Simulation summary

We ran HSE06 on Ag2NbTa2W (No. 65) and found that its volume is 17.6 Å³/atom.
When SSn6Te5 (No. 164) is calculated with optB88-vdW, the volume is 31.5 Å³/atom.
When HgMg2Te4Zn (No. 25) ((100) plane strained biaxially by -0.8%) is calculated with LDA, the volume is 31.4 Å³/atom.
When Pd2AuZn3 (P4/mmm) (at 2.5 GPa) is calculated with OFR2, the volume is 14.1 Å³/atom.
We ran PET-OMat-S (machine-learned potential) on AsIn4N2P (No. 156) and found that its volume is 21.6 Å³/atom.
We ran PET-OMat-S (machine-learned potential) on ordered Al0.5Ga0.5N (No. 115) (3/3 superlattice) and found that its volume is 11.2 Å³/atom.
When AuMg3N (No. 221) is calculated with PET-OMAD-S (machine-learned potential), the volume is 15.2 Å³/atom.
We ran r2SCAN on Co3Ga3HfNi3Zr2 (No. 44) (remark: doubtful) and found that its volume is 14.0 Å³/atom.